{"formula": "BaAu2PbO4", "sg": "No. 12", "case": "-0.75% biaxial strain in the (001) plane", "xc": "MACE-MPA-0 (machine-learned potential)", "elastic strain energy [meV atom⁻¹]": 0.425, "mean in-plane normal stress in the tension-positive convention [GPa]": -0.458}
{"formula": "Sn3Si5", "sg": "No. 6", "xc": "PET-OMAD-S (machine-learned potential)", "G_VRH [GPa]": 31.44, "Young's modulus E in the Hill approximation [GPa]": 80.98, "Poisson's ratio (Voigt–Reuss–Hill average)": 0.288, "empirically estimated Vickers hardness [GPa]": 4.747, "isotropic aggregate VP [km/s]": 5.049, "aggregate shear-wave velocity VS [km/s]": 2.755}
{"formula": "PbTiO3", "sg": "No. 160", "case": "+1% uniaxial strain along [0001]", "xc": "GW (G₀W₀@PBE)", "calculated electronic band gap [eV]": 3.69}
{"formula": "Ti2Se3Te", "sg": "No. 156", "xc": "PBE+D3(BJ)", "atomic volume [Å³ per atom]": 22.3}